{"compound": "hexagonal ScNi₅", "space_group": "P6/mmm, No. 191", "method": "DFT (PBEsol)", "density of states within about 0.4 eV of the Fermi level [states/eV per atom]": 1.162, "spin polarisation near the Fermi level [%]": -21.14, "largest spin moment on one atom [μB]": 0.310}
{"compound": "orthorhombic Ca₂Sc₂AlZn₇", "space_group": "Cmm2, No. 35", "system": "closely spaced dopants", "method": "DFT (r2SCAN)", "remark": "doubtful: the average over energy may be far from the value at the Fermi level itself, and can even change the other way", "density of states within about 0.4 eV of the Fermi level [states/eV per atom]": 0.485}
{"compound": "cubic Pd₁₃Te₃", "space_group": "Fd3̄m, No. 227", "method": "DFT (r2SCAN)", "formation energy [eV/atom]": -0.22}
{"compound": "orthorhombic ordered HgS₀.₁₂₅Te₀.₈₇₅", "space_group": "Fmm2, No. 42", "system": "Ag at the Hg position (site 2 of 4), 1 out of 16", "method": "DFT (r2SCAN)", "substitution energy [eV]": 0.47}
{"compound": "monoclinic ordered ZnS₀.₅Se₀.₅", "space_group": "Cm, No. 8", "system": "neutral missing Zn atom (site 2 of 6), 24-atom supercell, referenced to the pure elements", "method": "WC", "remark": "doubtful: it includes the strain energy of another functional's geometry", "formation energy [eV]": 3.02}
{"compound": "monoclinic Mn₄FeNi₅(1 1 0) surface", "space_group": "C2/m, No. 12", "system": "7.7 Å slab", "method": "hybrid DFT (HSE06)", "calculated band gap [eV]": 0.00}
{"compound": "tetragonal PtPdSi", "space_group": "P4/nmm, No. 129", "method": "DFT (r2SCAN)", "lattice constant a [Å]": 3.815, "lattice constant c [Å]": 6.206}
{"compound": "tetragonal ordered Ga₀.₄Al₀.₆As₀.₆Sb₀.₄(1 0 0) surface", "space_group": "I4̄m2, No. 119", "system": "4.2 Å slab", "method": "hybrid DFT (HSE06)", "electron affinity [eV]": 3.54}